{"formula": "amorphous SiO2 with 4.1 OH per nm²", "case": "reaction C2H5O* + H2O → EtOH + OH* at a full inhibitor layer of ethanol (bound by EtOH + OH* → C2H5O* + H2O; 3.4 per nm²), 1.45 nm² cell, gas at 10 Pa", "xc": "transition-state theory on rev-vdW-DF2//r2SCAN+rVV10", "remark": "r2SCAN+rVV10 missed its lab check on layers' densities and losses; a lower path may exist; one patch of a glass that a learned potential made; the slab has a lower form", "Arrhenius activation energy for reaction from the adsorbed state (250 °C) [eV]": 1.42, "lg(k/s⁻¹) for the reaction starting from the adsorbed state, 250 °C": -0.9, "log10 of the reverse rate constant in s⁻¹ at 250 °C": -0.4, "log10 of the reaction probability at 250 °C": -13.1}
{"formula": "a-Si3N4 (F: 4.3 nm⁻², NH: 4.3 nm⁻²)", "case": "reaction BuSH → SBu* + H* (by S-H scission, opening one of the surface's Si-N bonds; BuSH = butanethiol), 1.16 nm² surface unit cell, gas-phase pressure of 10 Pa", "xc": "transition-state theory on rev-vdW-DF2//r2SCAN+rVV10", "remark": "this method missed its lab check on sticking probabilities; its edge-sharing tetrahedra may be unusually reactive; one patch of a glass that a learned potential made; the slab has a lower form", "Arrhenius activation energy for reaction from the adsorbed state (250 °C) [eV]": 0.85, "lg(k/s⁻¹) for the reaction starting from the adsorbed state, 250 °C": 3.6, "log10 of the reverse rate constant in s⁻¹ at 250 °C": 5.6, "log10 of the gross forward rate per site in s⁻¹ at 250 °C, not corrected for the reverse reaction": -3.6}
{"formula": "Ru (0001), bare", "case": "reaction HfCp(OMe)3 → C8H13HfO3* + H* (by C-H scission; HfCp(OMe)3 = (cyclopentadienyl)trimethoxohafnium) at a full inhibitor layer of (dimethylamino)trimethylsilane (bound by SiMe3(NMe2) → SiC5H14N* + ½ H2; 1.9 per nm²), less one molecule per cell,, 1.57 nm² surface unit cell, gas-phase pressure of 10 Pa", "xc": "transition-state theory on r2SCAN+rVV10", "remark": "not checked against measurements; an unconfirmed saddle; with estimated vibrations", "Arrhenius activation energy for reaction from the adsorbed state (250 °C) [eV]": 0.49, "log₁₀ of the Arrhenius prefactor for the surface reaction starting from the adsorbed state, in s⁻¹, at 250 °C": 13.1, "lg(k/s⁻¹) for the reaction starting from the adsorbed state, 250 °C": 8.4, "log10 of the reverse rate constant in s⁻¹ at 250 °C": 5.9, "log10 of the reaction probability at 250 °C": 0.0}
{"formula": "a-HfO2 (6.7 OH/nm²)", "case": "reaction O-H* + BuCHCH2 → O-(BuCHCH2·H)* (BuCHCH2 = 1-hexene), 1.19 nm² surface unit cell, gas-phase pressure of 10 Pa", "xc": "transition-state theory on optB88-vdW//r2SCAN+rVV10", "remark": "r2SCAN+rVV10 missed its lab check on sticking probabilities; one patch of a glass that a learned potential made", "Arrhenius activation energy for reaction from the adsorbed state (250 °C) [eV]": 1.61, "lg(k/s⁻¹) for the reaction starting from the adsorbed state, 250 °C": -5.3, "log10 of the gross forward rate per site in s⁻¹ at 250 °C, not corrected for the reverse reaction": -9.6}